Computed values

With HSE06+BSE, we obtain for orthorhombic lanthanum tantalate (remark: doubtful) a lowest direct exciton binding energy of 0.434 eV and a refractive index at λ = 589 nm from the Bethe–Salpeter equation of 2.243.